Q: What does HSE06+D3 give for triclinic CaMg3Cd4Ge8N16 (#1)?
A: The calculated band gap is 3.05 eV.

Q: What does r²SCAN+rVV10 give for the (11-23) surface of alpha-Hg (R-3m) (remark: perhaps lowered by a distortion)?
A: The surface energy is 0.53 J/m2.

Task: estimate the r²SCAN result for tetragonal Re2Al (#139).
Answer: shear modulus 154 GPa and Young's modulus 389 GPa

Task: estimate the r²SCAN result for monoclinic Hf5O9S (#14).
Answer: formation energy -3.57 eV/atom

Q: What does r²SCAN give for MgZnO2 (P4/mmm)?
A: The formation energy is -2.25 eV/atom.

Q: What does r²SCAN give for hexagonal ScW3N6 (#193)?
A: The density is 11.06 g/cm³ and the cohesive energy is 6.55 eV/atom.

Q: What does r²SCAN, against HSE06's band edges give for a beryllium substitutional on aluminum in orthorhombic Y2Al25N27 (#44)?
A: The defect's donor level, below the conduction-band bottom is 3.58 eV, the defect's acceptor level, above the valence-band top is 1.26 eV and the defect's deepest level, from the nearer band edge is 1.26 eV.

Q: What does G0W0 from r²SCAN, before the exciton give for tetragonal RbPb2I5 (#140)?
A: The calculated band gap by G0W0, before the exciton is 3.31 eV.